First-principles data

HfSiO4 (space group I41/amd), Mn on Hf's site, charge +1, spin 2, about Cs symmetry, nucleus: Si with 4 O at 1.57 to 1.66 Å, 3.52 Å from the atom with the most spin | PBEsol on HSE06 geometries (remark: the ground state is unsure) | net spin on the atom (in its Voronoi cell) -0.010 electrons
monoclinic zirconium dioxide, C-Hf pair (C_O–Hf_Zr), charge +3, spin 1/2, on the O site with 3 Zr at a mean 2.09 Å, about C1 symmetry, nucleus: Hf with 6 O at 2.03 to 2.30 Å and 1 C at 2.46 Å, part of the defect, 2.46 Å from the atom with the most spin | DD-PBE0 on HSE06 geometries | net spin on the atom (in its Voronoi cell) 0.050 electrons
rutile tin dioxide, Al-Ta pair (Al_Sn–Ta_Sn), charge +1, spin 1/2, about Cs symmetry, nucleus: Ta with 6 O at 1.92 to 2.06 Å, part of the defect, 4.7 Å from the atom with the most spin | r2SCAN on HSE06 geometries | net spin on the atom (in its Voronoi cell) -0.001 electrons
β-silicon carbide, Si self-interstitial, 3C polytype, charge +3, spin 1/2, about C3v symmetry, nucleus: Si with 4 C at 1.82 to 1.83 Å and 6 Si at 2.38 to 2.40 Å, part of the defect and with the most spin | PBEsol on HSE06 geometries (remark: the cell is far too small for this state) | net spin on the atom (in its Voronoi cell) 0.025 electrons
zincblende indium phosphide, Se-vacancy pair (Se_P–Va_P), charge +1, spin 1/2, about C1 symmetry, nucleus: In with 4 P at 2.55 to 2.57 Å, 8.4 Å from the atom with the most spin | r2SCAN on HSE06 geometries (remark: this charge is never the stable one) | net spin on the atom (in its Voronoi cell) 0.016 electrons
sapphire (aluminum oxide), Y-vacancy pair (Y_Al–Va_Al), charge 0, spin 1/2, about C1 symmetry, nucleus: Y with 7 O at 2.09 to 2.83 Å, part of the defect, 7.11 Å from the atom with the most spin | r2SCAN on HSE06 geometries (remark: a lower, rearranged state exists) | net spin on the atom (in its Voronoi cell) 0.000 electrons
baddeleyite-type hafnia, Sn-Sn pair (Sn_Hf–Sn_Hf), charge -1, spin 1/2, about C1 symmetry, nucleus: Sn with 6 O at 2.03 to 2.21 Å, part of the defect, 4.0 Å from the atom with the most spin | r2SCAN on HSE06 geometries (remark: this charge is never the stable one) | net spin on the atom (in its Voronoi cell) 0.015 electrons
rutile germania (space group P42/mnm), Pt atom occupying a Ge lattice site, charge +1, spin 1/2, about D2h symmetry, nucleus: Pt with 6 O at 1.91 to 1.95 Å, part of the defect and with the most spin | PBEsol on HSE06 geometries | net spin on the atom (in its Voronoi cell) 0.319 electrons